Calculated properties

With DFT (r2SCAN), we obtain for a Te substitutional on Se (Te_Se) (next to 1 In and 3 Sn) in In3Sn3Se8 (R-3m) (1 in every 16 substituted) a substitutional energy of 0.5 eV.